First-principles data

r²SCAN predicts that Zn2GeSe4 (I-42m) has a formation energy of -0.61 eV per atom.